Simulation summary

DFT (PBEsol) gives the (100) surface of InSeO3F [P21/m] (8.4 Å film) an EA of 4.88 eV.
HSE06+D3 gives a freestanding sheet of Hf2ZrTiSe8 [C2/m] (3 ML) an EA of 5.16 eV.
HSE06 hybrid DFT gives a (001)-oriented slab of RbAgS3 (about 10 Å thick, orientation given in the ordered crystal's axes, with tellurium in place of the outermost sulfur) an EA of 3.07 eV.
optB88-vdW predicts that a freestanding sheet of NaTaOCl4 [C2/m] (1-layer) has an EA of 5.10 eV.
r2SCAN meta-GGA predicts that a Pd2TeSe6(11-20) slab [P-31m] (6.7 Å slab) has an EA of 4.90 eV.
r2SCAN meta-GGA predicts that a NbSiC2(100) slab [Pmn2_1] (6.3 Å slab) has an EA of 4.16 eV.
DFT (PBEsol) gives the (101) surface of CaCl2 [P42/mnm] (13.9 Å film) an EA of 2.16 eV.
HSE06 hybrid DFT gives a Li2O(101) slab [P4_2/mnm] (12.4 Å slab) an EA of 0.82 eV.
r2SCAN meta-GGA gives the (010) surface of Ge2SeTe [Cm] (4.0 Å film) an EA of 4.03 eV.
DFT-LDA predicts that a freestanding sheet of YPSe4 [P-1] (1-layer) has an EA of 4.78 eV.
HSE06 hybrid DFT gives a LaSeO3F(010) slab [P-1] (13.4 Å slab) an EA of 0.91 eV.
DFT (PBEsol) predicts that a BaSn5Te6(010) slab [C2/m] (13.6 Å slab) has an EA of 4.37 eV.
r2SCAN meta-GGA gives a NaGdSe2(11-20) slab [R-3m] (6.2 Å slab) an EA of 3.11 eV.
rev-vdW-DF2 gives a freestanding sheet of WMoS2Se2 [Pmc2_1] (1-layer) an EA of 4.05 eV.
DFT (PBEsol) predicts that a RbScGeCl6(11-20) slab [P312] (13.3 Å slab) has an EA of 3.37 eV.
v2-sregTM gives a sheet of Fe2Ga2S5 [P-3m1] (2 layers) (remark: not the ground state) an EA of 4.32 eV.
DFT (PBEsol) gives a Tl2Cu2SnSe4(110) slab [Fmm2] (16.0 Å slab) an EA of 4.64 eV.
r2SCAN meta-GGA predicts that the (11-20) surface of SrZrPI [R3m] (4.0 Å film) has an EA of 2.49 eV.
rVV10 predicts that a sheet of Zr2TiSe6 [P-31m] (2 layers) has an EA of 5.42 eV.
HSE06 hybrid DFT gives the (110) surface of AuSn4Sb3 [Pmn21] (12.0 Å film) an EA of 4.18 eV.
HSE06 hybrid DFT gives a (110)-oriented slab of WTiO4 (thickness ≈ 7 Å, indexed as {100} in the underlying tetragonal cell, Se substituted for the outermost O) (remark: doubtful: this k-mesh is coarse for a metal) an EA of 5.10 eV.
r2SCAN+SOC gives a Ba2Se3(110) slab [I4_1md] (12.8 Å slab) an EA of 3.40 eV.
HSE06 hybrid DFT gives a BaCaZnBi2(100) slab [Cmc2_1] (4.8 Å slab) an EA of 2.29 eV.
HISS predicts that a NaSe(11-20) slab [P6_3/mmc] (7.0 Å slab) has an EA of 3.05 eV.